Computed values

Ba2RuRhSn2 in P-4m2 by PET-MAD-S 1.6 (machine-learned potential) → modulus of rigidity (Hill average) 21.61 GPa, Young's modulus E in the Hill approximation 54.50 GPa, C11 86.00 GPa, C12 34.63 GPa, C13 22.61 GPa, C33 40.25 GPa
NiAs-type NbS in P6_3/mmc by optPBE-vdW → near-Fermi-level density of states (DOS, window half-width ≈ 0.4 eV) 0.652 states/eV per atom